the gas-phase reaction Ru(acac)3 → Ru(CH3C(O)CHCO)(acac)2 + CH3, acac: acetylacetonate by a collision-limit estimate on PBE0-D3(BJ) with Lindemann falloff (remark: not checked against measurements) => log10 of an upper bound on the rate constant in s⁻¹ (300 °C, in 100 Pa of N2) -5.7
HF on TiN(111) capped by 1 ML F in the N lattice sites of the next layer, coverage 1.08 per nm², intact by r²SCAN+rVV10 (remark: an idealized termination) => net Bader charge on the adsorbate -0.01 e, work function change on adsorption 0.57 eV
4H-carborundum (P63mc), N at the C position paired with P at the C position, 4H polytype, charge +1, spin 1/2, on the hexagonal site of C and the hexagonal site of C, about C1 symmetry, nucleus: P with 4 Si at 2.15 to 2.20 Å, part of the defect, 2.2 Å from the atom with the most spin by r²SCAN on HSE06 geometries (remark: sensitive to the k-mesh; the isotropic part lacks core polarization) => isotropic ³¹P hyperfine coupling a 105 MHz, axial ³¹P hyperfine coupling b (A∥ = a + 2b) 3.12 MHz
IGZO (R3m), interstitial P by r2SCAN meta-GGA (remark: this charge state isn't settled) => Bader charge of the P atom (defect charge +5) 3.87 e, Bader charge of the P atom (defect charge +3) 2.72 e
W(CO)6 adsorbate on the (101) surface of α-cristobalite SiO2 bearing 2.4 Me3SiO– and 2.4 OH groups per nm², coverage 0.61 per nm², intact by r²SCAN+rVV10 (remark: one of several forms of this termination) => deformation energy of the surface 0.02 eV, deformation energy of the adsorbate 0.01 eV, interaction energy of the deformed adsorbate and surface -0.54 eV, nonlocal dispersion term of the adsorption energy -0.39 eV
D023-ZrGa3 (I4/mmm), r2SCAN structure by PBEsol + Boltzmann transport with a constant relaxation time (remark: the same calculation in r2SCAN missed its lab check on Hall coefficients for a constant mean free path; so anisotropic that a polycrystal's value can lie far from the mean) => ordinary weak-field Hall coefficient at 295 K (negative if electron-like) (field along a) -4.87 ×10⁻¹⁰ m³/C, ordinary weak-field Hall coefficient at 295 K (negative if electron-like) (field along c) -2.40 ×10⁻¹⁰ m³/C, ordinary weak-field Hall coefficient at 295 K (negative if electron-like) (averaged over directions) -4.05 ×10⁻¹⁰ m³/C
the Al adatom on Al-terminated D513 Cu2Al3(0001), ideal cut by r2SCAN meta-GGA (remark: this method missed its lab check on pure metals' adatoms; another, rearranged cut of this plane is lower; this ideal face wouldn't be stable in equilibrium) => migration barrier 0.99 eV
zinc-blende CdTe (F-43m) by r²SCAN + Boltzmann transport (3- and 4-phonon scattering) (remark: well above measurements, though those samples conduct poorly) => lattice thermal conductivity at 300 K (isotopically pure) 6.24 W/(m K)
porous organosilicate glass (SiCOH) with a CH3:Si ratio of 2:3 (Si27C18O45H54 model), one NH3 molecule, at one cell's lowest site, centred 2.71 Å from the nearest atom of the undisturbed glass, closest contact H to H 2.30 Å, at rest by r²SCAN+rVV10 (remark: the glass is a bond-switching model) => harmonic wavenumber of the guest with the glass held still (highest mode) 3550 cm-1, harmonic wavenumber of the guest with the glass held still (2nd highest mode) 3540 cm-1, harmonic wavenumber of the guest with the glass held still (3rd highest mode) 3430 cm-1, harmonic wavenumber of the guest with the glass held still (4th highest mode) 1660 cm-1, harmonic wavenumber of the guest with the glass held still (5th highest mode) 1640 cm-1, harmonic wavenumber of the guest with the glass held still (6th highest mode) 1100 cm-1
β-Si3N4(0001) with 6.0 NH2 and 6.0 NH per nm², band of the C-C stretch of CH bonded to two C and Hf (mixed with the bend of CH bonded to two C and Hf; the 2nd highest in wavenumber of 3 such; 6 modes per cell) at the reacting site after the step N-H* + Hf(MeCp)2Me(OMe) → N-Hf(MeCp)2(OMe)* + CH4, 1.5 nm² cell by r²SCAN+rVV10 (remark: such values missed their lab check in r2SCAN+rVV10; the product may have lower forms) => harmonic wavenumber (intensity-weighted mean) 1407 cm-1, harmonic wavenumber with D in place of H 1362 cm-1
CHOH(ads) → HCO(ads) + H(ads) on NiSi(010) (Ni/Si termination, b < a < c) by r²SCAN+rVV10//rev-vdW-DF2 (remark: the same calculation in rev-vdW-DF2 missed its lab check) => activation barrier from the adsorbed reactant 0.64 eV
the reaction Mo(CH2CHCH2)* → Mo(CH2CCH2)* + H* on Mo(111) by optB88-vdW//rev-vdW-DF2 (remark: the same calculation in rev-vdW-DF2 missed its lab check) => activation barrier from the adsorbed reactant 0.85 eV
missing oxygen atom in amorphous In-Zn oxide with an In-to-Zn atomic ratio of 5:1, 174-atom sample no. 5, Fermi level at the conduction band minimum, against ½O2 by DD-PBE0 (remark: a learned potential made the glass; not checked against measurements) => formation energy at the most stable site (charge 0) 2.21 eV
gaseous CoOI⁻, quartet, anion of: iodooxocobalt by ωB97X-D3(BJ) => harmonic wavenumber (mode 1 of 4 in ascending order) 110 cm-1, harmonic wavenumber (mode 2 of 4 in ascending order) 111 cm-1, harmonic wavenumber (mode 3 of 4 in ascending order) 210 cm-1, harmonic wavenumber (mode 4 of 4 in ascending order) 883 cm-1
gas-phase electron-impact dissociative ionization e + RuCl(OH) → RuCl⁺ + OH + 2e by CCSD(T)//ωB97X-D3(BJ) (remark: not checked against measurements) => thermochemical threshold energy at 0 K 12.05 eV
oxidation of the Si–H bond in Si(OH)2F-H by H2O2 in aqueous solution, 3 further explicit waters, etchant at 1 mol/L, multistep oxidation by ωB97M-V/SMD//B3LYP-D4 (remark: this method missed its lab check) => electronic energy of the reactant complex relative to the separated reactants -38.5 kJ/mol, electronic energy of the first transition state relative to the separated reactants (Si-O forms and 2 H transfers) 19.6 kJ/mol, electronic energy of the intermediate relative to the separated reactants (adduct) -10.4 kJ/mol, electronic energy of the second transition state relative to the separated reactants (H-O forms, Si-H breaks, O-O breaks and 2 H transfers) 49.5 kJ/mol, electronic energy of the product complex relative to the separated reactants -496.8 kJ/mol
vacancy-compensated Al-doped Hf0.5Zr0.5O2 in the antipolar Pbca structure, 6.25% Al on cation sites, 1.56% V_O on O sites, clamped to the polar phase's (111) plane at 0% biaxial strain, in its own lowest orientation, one quasi-random Hf15Zr15Al2O63 cell by r²SCAN+rVV10 => effective coordination number of Al 4.9, mean bond length of Al 1.907 Å, effective coordination number of Hf 6.8, mean bond length of Hf 2.131 Å, effective coordination number of Zr 6.6, mean bond length of Zr 2.140 Å
tungsten-doped R3m InGaZnO4 with a dopant concentration of 1.4×10²¹ cm⁻³ (11.1% of the indium sites), crystal with Ga and Zn in separate layers, periodic array of neutral dopants, at the undoped r2SCAN lattice, site symmetry m, no spin-orbit coupling by r2SCAN meta-GGA (remark: not checked against measurements; its carriers are neither clearly free nor bound) => mean energy of the minority-spin W d level in the conduction band (above the valence band edge) 4.69 eV, bottom of the minority-spin W d level in the conduction band (above the valence band edge) 4.27 eV, top of the minority-spin W d level in the conduction band (above the valence band edge) 5.29 eV, filling of the minority-spin W d level in the conduction band 0.0 %, share on W of the minority-spin W d level in the conduction band 55 %
dimerized Si(100) (2×1) fully covered by OH/H pairs, one per dimer, with the OH groups in line along one side of the row, C atom (bonded to H, 2 C and Mg; one of 10 alike) of intact adsorbed MgCp2, coverage 0.85 per nm² by r²SCAN ΔSCF on r²SCAN+rVV10 geometries (remark: its lab check passed, but had no case like this) => core-level C 1s binding energy (from the vacuum level of the adsorbate-free surface, calibrated to one measured line) 288.22 eV
isolated K⁰–Y⁰ atom pair, lowest electronic state found, relative to the separate atoms by scalar-relativistic CCSD(T) (remark: not checked against measurements) => interaction energy (0.9 Å apart) 211.6 eV, interaction energy (1 Å apart) 140.8 eV, interaction energy (1.1 Å apart) 96.83 eV, interaction energy (1.2 Å apart) 67.41 eV, interaction energy (1.3 Å apart) 47.61 eV, interaction energy (1.4 Å apart) 34.05 eV
gas-phase dissociative electron attachment e⁻ + TeH(NHMe) → TeH + NHMe⁻ by ωB97M-V//ωB97X-D3(BJ) (remark: not checked against measurements) => thermochemical threshold energy at 0 K 1.45 eV
reaction PhEt* + O* → cyclo[C(CHCH3)CHCHCHCHCH]* + OH* on Ru(0001), PhEt: ethylbenzene by RPBE//rev-vdW-DF2 (remark: a lower path, on which other bonds change too, may exist) => activation barrier from the separately adsorbed reactants 1.44 eV
the gas-phase addition MoO2Br2 + HCl → MoO(OH)Br2Cl by CCSD(T)//ωB97X-D3(BJ) (remark: not checked against measurements; part of the path wasn't followed, so the barrier may be higher; its basis overbinds saddles with such heavy atoms, so the barrier is probably too low) => activation enthalpy at 298 K (from separated reactants, singlet path) 68.3 kJ/mol
hydrogen interstitial near the heterointerface of an amorphous HfO2 film on amorphous In3GaZn2O8, 1.7 Å into the amorphous HfO2 from interface 1, bonded to 1 O at charge +1, bonded to 1 In + 1 Zn at charge -1 by r2SCAN meta-GGA (remark: one site in one model; one charge is only metastable; its depth differs with its charge; the same calculation in HSE06 missed its lab check) => transition level above valence band of amorphous In3GaZn2O8 (+1/-1) 2.03 eV
S substituting for Sc at the coincidence interface of Al3Sc(111) with Si-terminated 3C-SiC(111), one solute atom per 1.16 nm², matched at 4:13 surface cells, rotated by 13.9°, SiC strained by 4.1% and 4.1% by RPBE (remark: the same calculation in r2SCAN missed its lab check; an idealized interface, with no sites tried inside the SiC; the conductor would break within itself first) => Rice-Wang change in the work of separation per solute atom (negative if embrittling) (solute on the Al3Sc fracture surface) 0.20 eV
SrTiO3 (perovskite, 4 f.u.) with 1 Y-for-Ti and 1 Nb-for-Ti substitutions, lowest arrangement found, stress-free, space group P1 by DFT (PBEsol) (remark: not checked against measurements) => lowest zone-center optical phonon (20-atom cell, no LO-TO splitting) 56 cm-1, highest zone-center optical phonon (20-atom cell, no LO-TO splitting) 803 cm-1
gas-phase reaction Fe(Me-amd)2 → Fe(Me-amd) + Me-amd, Me-amd: N,N'-dimethylacetamidinato by PBE0-D3(BJ) (remark: a ground state's spin is unsure) => shortest Fe-N distance to the leaving ligand in the reactant 2.034 Å, longest Fe-N distance to the leaving ligand in the reactant 2.037 Å, total Wiberg-Mayer bond order to the leaving ligand 0.69, Bader charge on the leaving ligand in the reactant -0.66 e, electronic dissociation energy to unrelaxed fragments 418 kJ/mol
product complex of the vapor-phase ligand redistribution AlH(CH3)2 + SiH2Cl2 → Al(CH3)2Cl + SiH3Cl, singlet by ωB97X-D3(BJ) => entropy at 298 K and 1 bar relative to the separated reactants -153.1 J/(mol K), Al-Cl distance (additional bond between the two reactants) 2.55 Å, Al-Cl Mayer bond order (additional bond between the two reactants) 0.32, total Hirshfeld charge on the first reactant's atoms 0.00 e
gas-phase dissociation HfI(NMe2)⁺ → HfI + NMe2⁺ by ωB97M-V//ωB97X-D3(BJ) (remark: not checked against measurements; a ground state's spin is unsure; the ion is taken intact, though it has a lower isomer) => dissociation energy at 0 K 6.36 eV
the gas-phase ligand exchange In(CH3)3 + Al(CH3)2Cl → In(CH3)2Cl + Al(CH3)3 by PBE0-D3(BJ)//ωB97X-D3(BJ) (remark: not checked against measurements) => reaction enthalpy at 298 K 8.4 kJ/mol
P-doped 2H-MoTe2 (P63/mmc, 6.25% of Te sites substituted, 1.6×10²¹ cm⁻³), bulk layered crystal, periodic array of neutral dopants, at the undoped r2SCAN+rVV10 lattice, no spin-orbit coupling by HSE06 on r²SCAN+rVV10 geometries (remark: not checked against measurements; its carriers are neither clearly free nor bound; the valence band edge is ill-defined) => computed mean energy of the impurity band in the gap (above the valence band edge) 0.25 eV, computed bottom of the impurity band in the gap (above the valence band edge) -0.08 eV, computed top of the impurity band in the gap (above the valence band edge) 0.82 eV, filling of the impurity band in the gap 50 %, share on P of the impurity band in the gap 12 %, share on P's neighbors of the impurity band in the gap 48 %
amorphous TiO2 with 4.1 OH per nm², carrying the product of O-H* + MoF6 → O-MoF5* + HF (with that O pulled off the surface in the product's settled form), reaction MoOF5* + H2 → MoHF5(OH)*, 1.46 nm² cell by rev-vdW-DF2//r²SCAN+rVV10 (remark: not checked against measurements; one patch of a glass that a learned potential made; the precursor's own reaction is doubtful; the reference surface relaxed to a lower form) => activation barrier (from the adsorbed state) 2.21 eV, transition-state energy (relative to the separated reactants) 2.19 eV, reaction energy (from the separated reactants to the adsorbed products, with the surface annealed) 1.04 eV